Calculated properties

crystal & symmetry & system & functional & remark & electron affinity [eV] \\
\hline
(010)-oriented CaF4H2 surface & Fddd, orthorhombic & 10.1 Å thick & hybrid DFT (HSE06) & - & 1.13 \\
(010)-oriented HgSTe3Zn3 surface & Amm2, orthorhombic & 17.0 Å thick & DFT (r2SCAN) & - & 4.88 \\
SrY2F8 & C2 & (001) surface, 10.3 Å film & DFT (PBEsol) & - & 1.53 \\
(001)-oriented PoSr surface & Fm-3m, cubic & 6.8 Å thick & DFT (PBEsol) & - & 2.74 \\
(100)-oriented ordered Mg0.5Zn0.5O surface & P-4m2, tetragonal & 4.9 Å thick & PBEsol+D3(BJ) & - & 3.55 \\
(10-11)-oriented δ-phase O12Y4Zr3 surface & - & 9.6 Å thick & vdW-DF3-opt1 & - & 2.01 \\
(001)-oriented F6GaY surface & Fm-3m, cubic & 8.1 Å thick & DFT (PBEsol) & - & 3.61 \\
(010)-oriented LuO2 surface & C2/m, monoclinic & 7.1 Å thick & DFT (PBEsol) & - & 1.75 \\
MgCdZnS3 & P63mc & (10-10) surface, 3.4 Å film & DFT (r2SCAN) & - & 3.40 \\
(100)-oriented O3SnTa surface & C2, monoclinic & 5.2 Å thick & HSE12 & - & 4.04 \\
Bi2SSe2 & - & free-standing 2D crystal & hybrid DFT (HSE06) & doubtful & 5.26 \\
(010)-oriented HRbS surface & P21/m, monoclinic & 15.1 Å thick & hybrid DFT (HSE06) & - & 1.40 \\